DFT results

Q: What does scalar-relativistic r²SCAN give for an isolated pair of neutral Pd and Ta atoms (lowest electronic state found, spin-unrestricted)?
A: The expectation value of S² (0.9 Å apart) is 3.82, the expectation value of S² (1 Å apart) is 3.81, the expectation value of S² (1.1 Å apart) is 3.80, the expectation value of S² (1.2 Å apart) is 3.76, the expectation value of S² (1.3 Å apart) is 3.76 and the expectation value of S² (1.4 Å apart) is 3.76.